Calculated properties

compound & theory & remark & result \\
\hline
interface of LaInO₃ with BaZrO₃, (001) orientation, at the in-plane lattice constant of BaZrO₃ & a dielectric-dependent hybrid + SOC & - & barrier height for holes going from the first layer to the second layer 0.288 eV; calculated energy gap of the first layer 4.64 eV; calculated energy gap of the second layer 5.16 eV \\
interface of KNbO₃ with LaSc₀.₇₅Ga₀.₂₅O₃, (001) orientation, at the in-plane lattice constant of SrTiO₃ & a dielectric-dependent hybrid + SOC & - & barrier height for holes going from the first layer to the second layer -0.0773 eV; calculated energy gap of the first layer 2.98 eV; calculated energy gap of the second layer 6.41 eV \\
interface of Ga₀.₉₃₇₅In₀.₀₆₂₅N with Ga₀.₈₁₂₅In₀.₁₈₇₅N, (0001) orientation, at the in-plane lattice constant of ZnO & HSE06 + SOC & this method failed a lab check: barrier for holes & barrier height for holes going from the first layer to the second layer -0.189 eV \\
interface of PbHfO₃ with LaY₀.₇₅Sc₀.₂₅O₃, (001) orientation, at the in-plane lattice constant of BaSnO₃ & a dielectric-dependent hybrid + SOC & - & barrier height for holes going from the first layer to the second layer 0.732 eV; calculated energy gap of the first layer 3.33 eV; calculated energy gap of the second layer 6.69 eV \\
interface of GaN with Ga₀.₈₇₅In₀.₁₂₅N, (0001) orientation, at the in-plane lattice constant of Al₀.₅Ga₀.₅N & HSE06 + SOC & this method failed a lab check: barrier for holes & barrier height for holes going from the first layer to the second layer -0.166 eV \\
β-Al0.75In0.25GaO3/β-Al0.75Ga1.25O3 on β-Al0.75In0.25GaO3(010) & a dielectric-dependent hybrid + SOC & this method failed a lab check: barrier for holes & barrier height for holes going from the first layer to the second layer -0.00777 eV \\
KTaO3/BaSn0.75Ti0.25O3 on KNbO3(001) & a dielectric-dependent hybrid + SOC & - & barrier height for holes going from the first layer to the second layer 0.354 eV; calculated energy gap of the first layer 3.76 eV; calculated energy gap of the second layer 4.71 eV \\
interface of AlAs with Zn₀.₆₈₇₅Cd₀.₁₈₇₅Mg₀.₁₂₅S₀.₇₅Te₀.₂₅, (110) orientation, at the in-plane lattice constant of GaAs & HSE06 + SOC & - & barrier height for holes going from the first layer to the second layer 0.410 eV; calculated energy gap of the first layer 1.97 eV; calculated energy gap of the second layer 2.09 eV \\
interface of ZnO with Zn₀.₈₇₅Cd₀.₁₂₅O, (101̄0) orientation, at the in-plane lattice constant of ZnO & HSE06 + SOC & this method failed a lab check: barrier for holes & barrier height for holes going from the first layer to the second layer -0.0482 eV \\
interface of Ga₀.₇₅Al₀.₂₅N with AlN, (0001) orientation, at the in-plane lattice constant of AlN & HSE06 + SOC & this method failed a lab check: barrier for holes & barrier height for holes going from the first layer to the second layer 0.642 eV \\
LaAlO3/La0.5Bi0.5AlO3 on Sr0.5Pb0.5GeO3(001) & a dielectric-dependent hybrid + SOC & - & barrier height for holes going from the first layer to the second layer -0.392 eV; calculated energy gap of the first layer 5.58 eV; calculated energy gap of the second layer 4.26 eV \\
PbZr0.5Hf0.5O3/BaSnO3 on BaSnO3(001) & a dielectric-dependent hybrid + SOC & - & barrier height for holes going from the first layer to the second layer 1.18 eV; calculated energy gap of the first layer 3.43 eV; calculated energy gap of the second layer 3.03 eV \\
interface of GaN with In₀.₁₈₇₅Al₀.₁₈₇₅Ga₀.₆₂₅N, (0001) orientation, at the in-plane lattice constant of GaN & HSE06 + SOC & this method failed a lab check: barrier for holes & barrier height for holes going from the first layer to the second layer -0.0488 eV \\
interface of GaSb with In₀.₇₅Al₀.₀₆₂₅Ga₀.₁₈₇₅P₀.₄₃₇₅Sb₀.₅₆₂₅, (001) orientation, at the in-plane lattice constant of GaSb & HSE06 + SOC & - & barrier height for holes going from the first layer to the second layer 0.250 eV; calculated energy gap of the first layer 0.589 eV \\
interface of LaScO₃ with YScO₃, (001) orientation, at the in-plane lattice constant of LaScO₃ & a dielectric-dependent hybrid + SOC & - & barrier height for holes going from the first layer to the second layer -0.107 eV; calculated energy gap of the first layer 6.17 eV; calculated energy gap of the second layer 6.28 eV \\
InAs/Zn0.5Cd0.5Se0.25Te0.75 on InAs(110) & HSE06 + SOC & - & barrier height for holes going from the first layer to the second layer 0.149 eV; calculated energy gap of the first layer 0.300 eV; calculated energy gap of the second layer 1.43 eV \\
interface of β-Ga₂O₃ with β-Ga₀.₇₅Al₁.₂₅O₃, (001) orientation, at the in-plane lattice constant of β-AlIn₀.₂₅Ga₀.₇₅O₃ & a dielectric-dependent hybrid + SOC & this method failed a lab check: barrier for holes & barrier height for holes going from the first layer to the second layer 0.195 eV \\
interface of Bi₀.₅La₀.₅ScO₃ with Ba₀.₅Sr₀.₅Hf₀.₂₅Sn₀.₇₅O₃, (001) orientation, at the in-plane lattice constant of Ba₀.₅Sr₀.₅Hf₀.₂₅Sn₀.₇₅O₃ & a dielectric-dependent hybrid + SOC & - & barrier height for holes going from the first layer to the second layer 1.47 eV; calculated energy gap of the first layer 3.86 eV; calculated energy gap of the second layer 4.96 eV \\
interface of In₀.₁₂₅Al₀.₅₆₂₅Ga₀.₃₁₂₅N with GaN, (0001) orientation, at the in-plane lattice constant of GaN & HSE06 + SOC & this method failed a lab check: barrier for holes & barrier height for holes going from the first layer to the second layer -0.314 eV \\
interface of Ge with In₀.₀₆₂₅Al₀.₈₁₂₅Ga₀.₁₂₅As₀.₁₈₇₅P₀.₈₁₂₅, (110) orientation, at the in-plane lattice constant of Ge & HSE06 + SOC & - & barrier height for holes going from the first layer to the second layer 1.36 eV; calculated energy gap of the first layer 0.716 eV; calculated energy gap of the second layer 2.04 eV \\
KNbO3/LaAl0.25Lu0.75O3 on KNbO3(001) & a dielectric-dependent hybrid + SOC & - & barrier height for holes going from the first layer to the second layer -0.396 eV; calculated energy gap of the first layer 2.89 eV; calculated energy gap of the second layer 6.36 eV \\
interface of Ga0.8125Al0.1875N with In0.125Al0.125Ga0.75N, (0001) orientation, at the in-plane lattice constant of Ga0.8125Al0.1875N & HSE06 + SOC & this method failed a lab check: barrier for holes & barrier height for holes going from the first layer to the second layer -0.241 eV \\
interface of SrZrO₃ with K₀.₅Na₀.₅Ta₀.₅Nb₀.₅O₃, (001) orientation, at the in-plane lattice constant of LaScO₃ & a dielectric-dependent hybrid + SOC & - & barrier height for holes going from the first layer to the second layer -0.587 eV; calculated energy gap of the first layer 5.90 eV; calculated energy gap of the second layer 3.24 eV \\
interface of LaGaO₃ with CaTi₀.₂₅Hf₀.₇₅O₃, (001) orientation, at the in-plane lattice constant of SrTiO₃ & a dielectric-dependent hybrid + SOC & - & barrier height for holes going from the first layer to the second layer 0.0744 eV; calculated energy gap of the first layer 5.78 eV; calculated energy gap of the second layer 5.10 eV \\